formula & case & functional & remark & result \\
\hline
monoclinic (P21/c) ZrO2 with Y on 12.5% of the cation sites and compensating vacancies on 3.12% of the O sites, with the dopants filling adjacent cation planes in turn, normal to the polar phase's c axis & stress-free, Zr28Y4O62 cell & r2SCAN+rVV10 & - & effective coordination number of Y 6.4; mean bond length of Y 2.251 Å; effective coordination number of Zr 6.5; mean bond length of Zr 2.138 Å; effective coordination number of O 3.4; mean bond length of O 2.149 Å \\
yttrium-doped Hf0.5Zr0.5O2, antipolar orthorhombic phase (Pbca), 6.25% of cation sites doped, 1.56% of oxygen sites vacant as compensation & clamped to the polar phase's (111) plane at -2% biaxial strain, in its own lowest orientation, one quasi-random Hf15Zr15Y2O63 cell & r2SCAN+rVV10 & - & effective coordination number of Y 6.4; mean bond length of Y 2.236 Å; effective coordination number of Hf 6.8; mean bond length of Hf 2.119 Å; effective coordination number of Zr 6.7; mean bond length of Zr 2.132 Å \\
polar orthorhombic (Pca21) ZrO2 with Y on 6.25% of the cation sites and compensating vacancies on 1.56% of the O sites & clamped to the polar phase's (001) plane at 0% biaxial strain, in its own lowest orientation, one quasi-random Zr30Y2O63 cell & r2SCAN+rVV10 & - & effective coordination number of Y 6.4; mean bond length of Y 2.261 Å; effective coordination number of Zr 6.6; mean bond length of Zr 2.144 Å; effective coordination number of O 3.4; mean bond length of O 2.148 Å \\
non-polar orthorhombic (Pbcn) HfO2 with Y on 6.25% of the cation sites, compensating vacancies on 1.56% of the O sites and uncompensated vacancies on 3.12% of the O sites & stress-free, one quasi-random Hf30Y2O61 cell & r2SCAN+rVV10 & an electronic state is unsure & effective coordination number of Y 4.9; mean bond length of Y 2.235 Å; effective coordination number of Hf 5.6; mean bond length of Hf 2.076 Å; effective coordination number of O 2.9; mean bond length of O 2.082 Å \\